Simulation summary

Calculations on an S vacancy with added F near the interface of amorphous HfO2 on monolayer MoS2 (1.5 Å into the monolayer MoS2 from interface 1) with HISS (remark: one site in one model; shallow levels aren't counted) yield a stable charge with the Fermi level at the VBM of monolayer MoS2 of 1 e and a stable charge with the Fermi level at the CBM of monolayer MoS2 of -1 e.
With RPBE//rev-vdW-DF2, we obtain for the reaction TiCl2* + H* → TiCl* + HCl* on the Si/Ti-terminated Ti5Si3(0001) surface (remark: the program warned about an electronic state; the path's real top is probably higher; probably too high; only an estimate, as no saddle converged) an activation barrier from the separately adsorbed reactants of 3.04 eV.
With r2SCAN meta-GGA, we obtain for N on O's site next to Zn on Ga's site in beta-Ga2O3 (C2/m) (in its lowest form at each charge) (remark: the pair may not be bound; not checked against measurements) a relaxation volume (charge -1, Fermi level at the valence band top) of 5.8 Å³ and a relaxation volume (charge -1, Fermi level at the conduction band bottom) of -1.4 Å³.
Calculations on a Zn atom (bonded to 4 O; 3.82 Å from the defect) at interstitial H (charge +1; as a hydroxyl; nearest metals Zn at 2.5 Å, Zn at 2.6 Å, Zn at 2.6 Å, Zn at 2.7 Å and Zn at 2.7 Å) in amorphous Ga-Zn oxide (Ga:Zn = 1:5) with HSE06 on r2SCAN geometries (remark: such values missed their lab check; a learned potential made the glass; includes a lasting rearrangement of the glass) yield a quadrupole coupling C_Q of ⁶⁷Zn of 24.2 MHz.
With HSE06 ΔSCF, we obtain for an O atom (bonded to 3 Zn at 1.96 to 2.07 Å and 1 In at 2.15 Å; 2.7 Å from the defect's centre; 2.8 Å into the amorphous InGaZn4O7 from the interface) at an O vacancy (charge 0; 2.2 Å into the amorphous InGaZn4O7 from the interface) in a stack of non-crystalline Al2O3 layer over a non-crystalline InGaZn4O7 underlayer (remark: atoms' shifts narrowly missed their lab check; one small model of the interface) a core-level O 1s binding-energy shift (relative to the mean line inside the amorphous InGaZn4O7 without the defect) of -0.54 eV.
With r2SCAN+rVV10, we obtain for rutile-phase TiO2 containing 1 Y in place of Ti and 1 Cl in place of O per 16 formula units (lowest arrangement found, stress-free, space group Cm, the ideal rutile cell's axes a ≤ b) (remark: this method missed its lab check; the rutile cell can't hold a distortion that may lower it; the cell is polar, so this may be a frozen ferroelectric's response; undoped rutile TiO2 comes out much too soft) a soft-mode frequency along a of 29 cm-1, a soft-mode frequency along b of 29 cm-1, a soft-mode frequency along c of 77 cm-1, a soft-mode share of the ionic permittivity along a of 0.11, a soft-mode share of the ionic permittivity along b of 0.11 and a soft-mode share of the ionic permittivity along c of 0.35.
Calculations on splitting of IrH(PF3)4* into IrH(PF3)3* and PF3* on the (111) face of iridium with preadsorbed phosphorus at 5.0 × 10¹⁴ cm⁻² (1.61 nm² cell) with RPBE//rev-vdW-DF2 yield an energy of the transition state relative to the gas-phase reactant of 1.83 eV.
With RPBE//rev-vdW-DF2, we obtain for *HI → *H + *I on Mo(321), I precoverage 6.3 atoms/nm² (1.11 nm² cell) a reverse activation barrier from the separately adsorbed products of 1.88 eV.
Calculations on Sn on Hf's site next to Y on Hf's site in monoclinic HfO2 (P21/c) (charge 0, spin 1/2, about C1 symmetry, nucleus: Hf with 7 O at 2.00 to 2.32 Å, 2.16 Å from the atom with the most spin) with DD-PBE0 on HSE06 geometries (remark: the isotropic part lacks core polarization) yield an isotropic ¹⁷⁷Hf hyperfine coupling a of -23.6 MHz and an axial ¹⁷⁷Hf hyperfine coupling b (A∥ = a + 2b) of 1.04 MHz.
With r2SCAN on r2SCAN+rVV10 geometries, we obtain for a surface Ta atom (bonded to 5 N, and to Ga of the adsorbate; 0.7 Å below the adsorbate-free surface's top heavy atom) beside reacted GaCl3 (split into Cl2Ga (on Ta) and Cl (on Ta)) on clean (100) facet of the cubic polymorph of TaN (distorted structure) (coverage 0.65 per nm²) (remark: the thin slab distorts; the surface is metastable, as it has a lower form; other products may be lower) a Bader charge of Ta (ground state) of 1.73 e and a Bader charge of Ta (with the core hole, counting its charge) of 1.21 e.
With r2SCAN+rVV10, we obtain for the band of the bend of OH bonded to Si (mixed with the Si-O stretch of OH bonded to Si; the lower in wavenumber of 2 such; one mode per cell) at the reacting site after the step O-Hf(C5H5)(OH)2* + H2O → O-Hf(OH)3* + CpH (earlier: HfCp(NMe2)3 binds at O-H and loses NMe2 as HNMe2, then H2O replaces the grafted group's NMe2 with OH, releasing HNMe2 (twice)) on alpha-cristobalite SiO2 (101) surface carrying 4.9 × 10¹⁴ single silanols/cm² (1.6 nm² cell) (remark: not checked against measurements; the product may have lower forms) an infrared intensity (per cell, field normal to the surface) of 14 km/mol.
Calculations on the F_i–O_F complex in cubic calcium fluoride (charge -1, C3v symmetry, atom: the defect's O, with 1 F and 4 Ca as neighbours) with r2SCAN meta-GGA yield a single-atom (Einstein) wavenumber (stiffest axis, with all other atoms held) of 420 cm-1, a single-atom (Einstein) wavenumber (middle axis, with all other atoms held) of 301 cm-1 and a single-atom (Einstein) wavenumber (softest axis, with all other atoms held) of 300 cm-1.
Calculations on a Zn atom (with a share of the trapped electrons; neighbours O at 1.96 and 1.98 Å; H at 2.00 Å; nearest metal Ga at 2.47 Å; 1.53 Å from the defect) at an O vacancy holding one H (charge -1; as H on metal; the missing O was bonded to 1 In, 1 Ga and 1 Zn; nearest metals Zn at 1.5 Å, Ga at 1.8 Å, In at 2.0 Å, Ga at 2.7 Å and Zn at 3.5 Å) in amorphous In-Ga-Zn-O (In:Ga:Zn = 2:1:1) with HSE06 on r2SCAN geometries (remark: such values missed their lab check; a learned potential made the glass; the structure isn't a minimum in HSE06; it may ionize in a larger cell; metals trap two of the electrons, and in HSE06 such forms are almost never as stable as charge +1) yield a quadrupole coupling C_Q of ⁶⁷Zn of 43.3 MHz and a field-gradient asymmetry η of 0.39.
With RPBE on r2SCAN geometries, we obtain for one impact of a neutral 50 eV Ar atom on Cl-covered GaN(0001), θ = 0.75 per top Ga atom (incident along the normal, aimed at a point 0.1 Å from the highest atom, which is Cl, on a line that passes 0.13 Å from Cl 2.1 Å above the top and 0.40 Å from Ga at the top, slab at 0 K) (remark: not checked against measurements; one trajectory, not a mean) a lasting energy change (of the relaxed slab and whatever left it, at rest, over the untouched slab and the free projectile) of 2.81 eV.
Calculations on randomly placed Nb atoms on Rh sites in Rh (Fm-3m) (2.9 per 100 lattice sites, atoms at rest, averaged over directions) with LDA + Kubo-Greenwood on PBEsol geometries yield a residual resistivity of 7.4 μΩ cm and a residual resistivity per defect concentration of 2.6 μΩ cm per % of sites.
Calculations on a Si atom (bonded to 3 O and C) of intact adsorbed Si(nPr)(OMe)3 on Ru(0001), with a quarter layer of O in hcp hollows (2×2) (coverage 0.57 per nm²) with PBEsol ΔSCF on r2SCAN+rVV10 geometries (remark: not checked against measurements) yield a core-level Si 2p3/2 binding-energy shift (relative to Si bonded to 3 O and C in gaseous Si(nPr)(OMe)3, after adding the adsorbate-free surface's work function) of 0.31 eV.
With ωB97M-V//ωB97X-D3(BJ), we obtain for the gas-phase reaction SiH2I2 + Si(CH3)3(N(CH3)2) → SiH2IN(CH3)2 + SiI(CH3)3 a Eckart tunneling factor at the highest transition state (100 °C) of 1, a Eckart tunneling factor at the highest transition state (200 °C) of 1, a Eckart tunneling factor at the highest transition state (300 °C) of 1 and a Eckart tunneling factor at the highest transition state (400 °C) of 1.
With rev-vdW-DF2, we obtain for adsorbed SiH2I on the Si-terminated (111) surface of C54-phase TiSi2 at a C6H6 precoverage of 1.7 nm⁻² (1.82 nm² cell) a net Bader charge on the adsorbate of -0.41 e, a work function change on adsorption of 0.29 eV and a highest harmonic wavenumber of the adsorbate of 2056 cm-1.
Calculations on CoCp(CO)2 adsorbed on Si-terminated CoSi2(111) precovered with 2.0 (Cp) per nm² (1.49 nm² cell) with RPBE//rev-vdW-DF2 (remark: the same calculation in rev-vdW-DF2 missed its lab check on clean surfaces; the search may have missed a lower arrangement of the layer) yield an adsorption energy (negative if bound) of 0.48 eV and a change in adsorption energy from the clean surface (positive if weaker) of 0.43 eV.
With r2SCAN meta-GGA, we obtain for an O atom (of a hydroxyl; neighbours In at 2.13 Å (which has 6 O), In at 2.16 Å (6 O); H at 0.985 Å; 0.98 Å from the defect) at interstitial H (charge +1; as a hydroxyl; nearest metals In at 2.5 Å, In at 2.6 Å, In at 2.7 Å, In at 2.7 Å and Ga at 3.2 Å) in amorphous In-Ga oxide (In:Ga = 2:1) (remark: such values missed their lab check; a learned potential made the glass) a quadrupole coupling C_Q of ¹⁷O of -5.59 MHz and a field-gradient asymmetry η of 0.54.
With RPBE, we obtain for Si substituting for Cu at the coincidence interface of Al-terminated θ-CuAl2(001) with Ta-terminated WC-type TaN(0001) (one solute atom per 1.08 nm², matched at 3:15 surface cells, rotated by 15°, TaN strained by 0.1% and -3.7%) (remark: not checked against measurements; an idealized interface, with no sites tried inside the TaN) a segregation energy from a substitutional site in bulk CuAl2 (negative if bound) (most stable site) of -0.33 eV.
Calculations on a single Co adatom on Cu(110) under 3% of biaxial compression with RPBE (remark: not checked against measurements) yield a hopping diffusion barrier in the second easiest direction of 1.210 eV and a barrier for exchange with a surface atom of 0.188 eV.
With r2SCAN on HSE06 geometries, we obtain for the V_O–Mg_Hf complex in HfZrO4 (HZO) (#7) (polar orthorhombic phase, Hf and Zr in alternate (001) planes, charge -1, spin 1/2, on the O site with 2 Hf and 1 Zr at a mean 2.11 Å, about C1 symmetry, nucleus: O with 1 Hf at 2.01 Å, 1 Zr at 2.10 Å and 1 Mg at 2.12 Å, 3.14 Å from the atom with the most spin) a quadrupole coupling eQVzz/h of ¹⁷O of 0.80 MHz and a net spin on the atom (in its Voronoi cell) of 0.041 electrons.
Calculations on the first transition state in the aqueous cleavage of the In-O bond of InCl2(H2O)-OIn(OH)2(H2O) (a cluster model of In2O3) by HF with H3O⁺ (3 further explicit waters, etchant at 1 mol/L, its parts already together, a path on which the metal first binds the new group; at this point: In-F forms) with B3LYP-D4/C-PCM yield a In-O distance (bond to the leaving group) of 2.122 Å, a magnitude of the imaginary frequency of 98 cm-1, a In-F distance (forming bond) of 2.830 Å and an angle between the forming bond and the bond to the leaving group of 75 degrees.